Simulation summary

## FeNi₅ (101) (P4/mmm), 11.9 Å thick film
HSE06 hybrid DFT results
electron work function: 4.14 eV

## VW (P4/nmm), (110) surface, 8.7 Å film
r2SCAN+SOC results
mean density of states in a window of roughly ±0.2 eV centred on EF: 0.915 states/eV per atom

## ordered Cu₂ZnGeSe₀.₅S₁.₅Te₂ (Cm)
r2SCAN meta-GGA results
cell volume per atom: 23.1 A^3/atom

## Zn₂SiF₈ (C2/m)
AM05 results
remark: doubtful
direction-averaged hole mass mh (harmonic mean): 3.123 m_0

## TiNbSi (101̄0) (P6̄2m), 5.9 Å thick film
HISS+SOC results
electron work function: 3.91 eV

## CaNiGa₆ (P4/mmm)
DFT (PBEsol) results
remark: doubtful: the average over energy may be far from the value at the Fermi level itself, and can even change the other way
mean density of states in a window of roughly ±0.4 eV centred on EF: 0.278 states/eV per atom

## Cd₂HgSSeTe (C2)
Stillinger-Weber (force field) results
Voigt–Reuss–Hill shear modulus: 23.81 GPa
aggregate Young's modulus Y (VRH): 61.73 GPa
highest Γ-point phonon frequency of the simulation cell: 356.6 cm^-1
Cd₃SSeTe–Hg₃SSeTe mixing energy (Imm2 endmembers as reference): -9.160 meV/atom
VRH Poisson's ratio: 0.296
polycrystalline longitudinal sound velocity: 3.579 km/s

## Pb2Sn4S3Se3 (P-3m1), (10-10) surface, 3.6 Å film
HSE06 hybrid DFT results
calculated VBM–CBM gap: 1.15 eV

## MgTaRu₂ (Fm3̄m)
WC results
mean density of states in a window of roughly ±0.2 eV centred on EF: 0.757 states/eV per atom
average band velocity magnitude at EF: 4.071 10⁵ m/s

## MgPSe3 (R-3), sheet, 3 layers
HSE06+D3 results
calculated lowest direct band-gap energy E_dir: 3.058 eV
direction-averaged hole mass mh (harmonic mean): 0.542 m_0

## MnPt₃Al₂ (P4/mmm), Ni_Pt (next to 8 Al and 4 Pt), 1/12 substitution
PET-OMat-S (machine-learned potential) results
substitution energy E_sub: 0.57 eV

## Ag2Al (C2/c), (001) surface, 9.2 Å film
HSE06 hybrid DFT results
remark: doubtful: it includes the strain energy of another functional's geometry
surface formation energy: 0.82 J/m²

## Ba₂PdSe (112̄0) (R3̄m), 9.1 Å thick film
mBEEF results
E_vac − E_VBM: 3.44 eV

## TiWRu₃Co₂Ni (I2₁2₁2₁)
DFT (PBEsol) results
cell volume per atom: 12.6 A^3/atom

## Ti₅In₂Sb (I4/mmm), Sb_Ti⁰ (next to 4 Sb and 8 Ti), 32-atom supercell, elemental reference states
SevenNet-0 (machine-learned potential) results
energy of formation: -0.15 eV

## LaH₂I (P3̄m1), atomically thin sheet, layer count 1
r2SCAN+D3(BJ)+SOC results
cleaving energy: 0.24 J/m²